Simulation summary

Q: What does r2SCAN give for Sc2P (Pnma, no. 62)?
A: The theoretical bandgap is 0.00 eV.

Q: What does r2SCAN give for RbBa2NpO5 (Immm, no. 71)?
A: The theoretical bandgap is 1.07 eV.

Task: estimate the HSE06 result for C14H16CdN2O6S (C2/c, no. 15).
Answer: theoretical bandgap 3.51 eV

Task: estimate the HSE06 result for C6H10ClNO (C2/c).
Answer: theoretical bandgap 5.50 eV

Q: What does r²SCAN+rVV10 give for Rb2PtSb2 (Cmcm, no. 63)?
A: The theoretical bandgap is 0.80 eV.

Task: estimate the HSE06 result for Li3CuS2 (Ibam, no. 72).
Answer: theoretical bandgap 3.09 eV

Task: estimate the HSE06 result for Ni2Mn3O8 (Pmn21, no. 31).
Answer: theoretical bandgap 2.95 eV

Q: What does r²SCAN+rVV10 give for BaRhGe (P4/nmm, no. 129)?
A: The theoretical bandgap is 0.00 eV.

Q: What does HSE06 give for monoclinic double perovskite Sr2InNbO6?
A: The theoretical bandgap is 5.28 eV.

Q: What does HSE06 give for Nd3Ti4O12 (Pnma, no. 62) (remark: 4f levels left out)?
A: The theoretical bandgap is 1.38 eV.

Q: What does HSE06 give for KFeGe2O6 (C2/c, no. 15)?
A: The theoretical bandgap is 4.20 eV.

Q: What does HSE06 give for Cs2LaMg3F12 (R-3m)?
A: The theoretical bandgap is 0.00 eV.